Simulation summary

We ran TASK on r²SCAN geometries on Mg-substituted 4H-SiC (P63mc, dopant concentration 7.6×10²⁰ cm⁻³, 1.56% of C positions) (neutral charge state, periodic dopant images, hexagonal site coordinated by 4 Si, cell held at the pristine r2SCAN lattice, point symmetry m (Cs), SOC neglected) (remark: not checked against measurements; another form is close in energy, and other methods may prefer it) and found that its shift on doping of the fourth-lowest level into which the conduction band edge splits (minority spin) is 0.294 eV and its spectral weight of the fourth-lowest level into which the conduction band edge splits (minority spin) is 8 %.
When 4H-SiC (P63mc) with V on 2.78% of the Si sites (1.3×10²¹ cm⁻³) (periodic array of neutral dopants, site beside 4 C (quasi-cubic), at the undoped r2SCAN lattice, site symmetry m, no spin-orbit coupling) is calculated with TASK on r²SCAN geometries (remark: not checked against measurements; another form is close in energy, and other methods may prefer it; the conduction band edge is ill-defined), the shift on doping of the fourth-lowest level into which the conduction band edge splits (majority spin) is 0.852 eV and the spectral weight of the fourth-lowest level into which the conduction band edge splits (majority spin) is 9 %.